Simulation summary

Crystal  Method  Remark  Adatom hop rate per path along the easy diffusion direction at 25 °C [s⁻¹]  Adatom hop rate per path along the easy diffusion direction at 100 °C [s⁻¹]  Adatom hop rate per path along the easy diffusion direction at 250 °C [s⁻¹]  Adatom hop rate per path along the easy diffusion direction at 400 °C [s⁻¹]
isolated Co adatom on one Rh layer pseudomorphic with Ir(111)  transition-state theory on PBEsol with r²SCAN+rVV10's prefactor  not checked against measurements; the added element's arrangement is assumed  2.2e+08  1.4e+09  1.1e+10  3.4e+10